Calculated properties

formula & space group & case & method & remark & result \\
\hline
Cd$_{2}$SrCs$_{2}$S$_{4}$ & C2/m, #12 & - & PBEsol & - & lowest optical phonon frequency at Γ (imaginary shown as negative) 40.04 cm-1; direction-averaged optical dielectric constant 4.704; n$_{avg}$ (long-wavelength limit, mean over directions) 2.169 \\
Cd$_{2}$Nb & P6/mmm, #191 & - & r²SCAN & - & E$_{form}$ 0.31 eV atom⁻¹ \\
Sn$_{2}$TaZrS$_{8}$ & C2/m, #12 & - & r²SCAN & - & N(E) within ~0.4 eV of E$_{F}$ 0.247 states/eV per atom \\
Ag3Tl2BiO6 & C2/m & +1.6% biaxial strain in the (100) plane & HSE06 & - & lowest optical phonon frequency at Γ (imaginary shown as negative) 28.25 cm-1 \\
BiSr$_{4}$Rb$_{3}$KAs$_{3}$ & I4mm, #107 & - & HSE06 & - & ρ$_{calc}$ 3.585 g/cc; mean nearest-neighbour distance 3.258 Å; a 7.827 Å; lattice parameter c 16.33 Å; mean interatomic distance between bismuth and its 5 nearest neighbouring atoms 3.379 Å; mean interatomic distance between arsenic and its 5 nearest neighbouring atoms 3.197 Å \\
Ga$_{3}$AgAs$_{2}$Se$_{2}$ & P$\bar{4}$m2, #115 & - & LDA & without LO-TO splitting & maximum zone-center phonon frequency (no LO-TO splitting) 281 cm-1 \\
Cs3RbNa2P2 & P3m1 & - & SevenNet-l3i5 (machine-learned potential) & - & aggregate shear-wave velocity V$_{S}$ 1.581 km/s; Debye characteristic temperature from elastic data 156.2 K \\
MgRb$_{2}$GeTe$_{4}$ & I$\bar{4}$2m, #121 & (100) plane strained biaxially by -0.8% & r²SCAN & - & computed min. direct gap 1.254 eV \\
AlZnLa & Ima2, #46 & - & r²SCAN+rVV10 & - & N(E) within ~0.2 eV of E$_{F}$ 0.372 states/eV per atom \\
rutile VO2 & P42/mnm & +1.5% biaxial strain in the (110) plane, other dimensions held & v2-sregTM & - & magnetization M 0.33 Bohr magnetons per atom \\
Ga$_{3}$P$_{2}$As & Imm2, #44 & - & r²SCAN & - & ρ$_{calc}$ 4.558 g/cc; mean nearest-neighbour distance 2.372 Å; a 3.904 Å; b lattice parameter 11.71 Å; lattice parameter c 5.517 Å; ⟨d$_{NN}$⟩ (Ga site, 4-fold coordination) 2.390 Å \\
Pd$_{2}$Ta & Immm, #71 & - & PBEsol & - & resistivity ρ at 300 K 13.6 μΩ cm \\
FeInLa$_{2}$O$_{6}$ & R$\bar{3}$, #148 & - & HISS & not the ground state; doubtful & hole effective mass m$_{h}$* harmonically averaged over directions 0.899 mₑ \\
CuNiLaCa & Amm2, #38 & -4.5% uniaxial strain parallel to [001] & PET-OMAD-S (machine-learned potential) & doubtful: it relaxed to a cell whose proportions differ from the given one's by over 8% & strain energy 7.373 meV atom⁻¹; axial stress under uniaxial loading (tensile positive) -2.482 GPa \\
NaCsGe$_{2}$F$_{6}$ & Pm, #6 & - & PBEsol & - & lowest optical phonon frequency at Γ (imaginary shown as negative) 37.50 cm-1; direction-averaged optical dielectric constant 2.142; n$_{avg}$ (long-wavelength limit, mean over directions) 1.464 \\
distrontium copper trioxide & Immm, #71 & +2% uniaxial strain parallel to [001] & PBEsol+DMFT & - & maximum instantaneous local moment of a d shell 0.768 Bohr magnetons \\
RaP$_{2}$O$_{6}$ & P$\bar{3}$1m, #162 & - & PBEsol & - & E$_{form}$ -2.37 eV atom⁻¹ \\
Sc2Cu2S2TeSe & Cm & - & N12 & - & mixing energy relative to ScCuSSe and ScCuSTe in the C2/m structure 10.76 meV atom⁻¹ \\
AlAu$_{3}$ & P$\bar{6}$m2, #187 & - & LDA & - & N(E) within ~0.2 eV of E$_{F}$ 0.208 states/eV per atom; mean carrier speed at the Fermi energy 8.741 10⁵ m/s \\
bismuth metasilicate & Cmc2$_{1}$, #36 & applied [001]–[010] shear of +3.6% & r²SCAN-L & - & computed band gap 3.01 eV \\
ZnRu$_{2}$Zr & P4/mmm, #123 & - & r²SCAN & - & N(E) within ~0.2 eV of E$_{F}$ 1.054 states/eV per atom; mean carrier speed at the Fermi energy 3.168 10⁵ m/s \\
CdI2-type vanadium(II) iodide & - & -1.5% uniaxial strain parallel to [1$\bar{1}$00] & HSE06+D3 & - & lowest optical phonon frequency at Γ (imaginary shown as negative) 87.81 cm-1 \\
PdPt$_{5}$Ge$_{2}$Si & Amm2, #38 & - & PBEsol & - & E$_{form}$ -0.54 eV atom⁻¹ \\
In$_{2}$Al$_{2}$P$_{3}$Sb & Pmm2, #25 & - & PBEsol & - & G$_{H}$ 33.62 GPa; aggregate Young's modulus Y (VRH) 86.46 GPa; frequency of the highest optical mode at Γ in the computed cell 390.6 cm-1; mixing energy relative to In$_{4}$P$_{3}$Sb and Al$_{4}$P$_{3}$Sb in the Pmm2 structure 13.64 meV atom⁻¹; Hill-averaged Poisson ratio 0.286; calculated Vickers hardness (empirical relation) 5.077 GPa \\
AlGaB$_{2}$As$_{4}$ & Amm2, #38 & - & PBEsol on HSE06 bands with spin–orbit coupling & - & p-type carrier mobility at 300 K (orientational average) 1099 cm²/Vs \\
Al$_{2}$ZrSr$_{2}$BaO$_{9}$ & P$\bar{3}$m1, #164 & - & r²SCAN & - & ρ$_{calc}$ 5.416 g/cc; mean nearest-neighbour distance 2.091 Å; a 5.575 Å; lattice parameter c 6.854 Å; mean interatomic distance between strontium and its 12 nearest neighbouring atoms 2.790 Å; mean interatomic distance between barium and its 12 nearest neighbouring atoms 2.796 Å \\
AlBiF$_{6}$ & R$\bar{3}$, #148 & at a pressure of 12 GPa & HSE06 & - & volume per atom 11.4 Å3/atom \\
MnGa2Se4 & I-4 & -3.6% biaxial strain in the (001) plane & PET-OMat-S (machine-learned potential) & - & strain energy 9.378 meV atom⁻¹; avg. in-plane stress (+ = tension) -1.685 GPa \\
NiPt$_{2}$Ru$_{3}$ & P4/mmm, #123 & +1.5% biaxial (100) strain at constant perpendicular cell length & PBEsol & - & lowest optical phonon frequency at Γ (imaginary shown as negative) 82.98 cm-1 \\
ordered AlP$_{0.6}$As$_{0.4}$ & C2, #5 & - & AM05 & - & E$_{form}$ -0.48 eV atom⁻¹ \\
Lu$_{2}$SbTe & P4/mmm, #123 & - & LDA & - & N(E) within ~0.2 eV of E$_{F}$ 0.347 states/eV per atom; mean carrier speed at the Fermi energy 7.631 10⁵ m/s \\
3R-copper indium oxide & - & -0.5% uniaxial strain parallel to [0001] & PET-MAD-S 1.6+D3(BJ) (machine-learned potential) & - & average lattice thermal conductivity at 300 K 17.23 W m⁻¹ K⁻¹; phonon thermal conductivity perpendicular to the c-axis at 300 K 14.68 W m⁻¹ K⁻¹; phonon thermal conductivity along the c-axis at 300 K 22.35 W m⁻¹ K⁻¹; average κ$_{L}$ at 300 K (isotopically pure) 17.56 W m⁻¹ K⁻¹ \\